DFT results

[r2SCAN+rVV10] Li2AgSb (F-43m, no. 216): bulk elastic modulus = 53 GPa
[r2SCAN+rVV10] HgB2S2 (P-3m1, no. 164): bulk elastic modulus = 54 GPa
[r2SCAN+U] Cr3TiO6 (P1): bulk elastic modulus = 223 GPa
[r²SCAN] Ca3SnTe4 (Pm-3m): bulk elastic modulus = 42 GPa
[r²SCAN] AgBeCdInPo4 (I-4): bulk elastic modulus = 39 GPa
[r2SCAN+rVV10] Rb2BaGeTe4 (P1, no. 1): bulk elastic modulus = 18 GPa
[r2SCAN+rVV10] Sr2BiI (R-3m, no. 166): bulk elastic modulus = 24 GPa
[r2SCAN+U] AgFeV2O7 (P-1, no. 2): bulk elastic modulus = 90 GPa
[r²SCAN] MgBeS2 (I-42d, no. 122): bulk elastic modulus = 76 GPa
[r²SCAN] Ba3Lu4O9 (R32, no. 155): bulk elastic modulus = 118 GPa
[r²SCAN] BeGeN2 (P-4m2, no. 115): bulk elastic modulus = 215 GPa
[r²SCAN] YTe2 (C2/m, no. 12): bulk elastic modulus = 30 GPa